low-density a-InGaZnO4 model with ρ = 4.75 g·cm⁻³, O atom (bonded to 1 Ga and 2 Zn; 2.88 Å from the defect) at an O vacancy holding two H (charge +2; as one H on metal and a hydroxyl; the missing O was bonded to 2 In and 1 Ga; nearest metals Ga at 1.7 Å, In at 2.0 Å, In at 2.4 Å, Ga at 3.3 Å and Zn at 3.8 Å); LAK on r2SCAN geometries (remark: such values missed their lab check; a learned potential made the glass); ¹⁷O C_Q: 4.14 MHz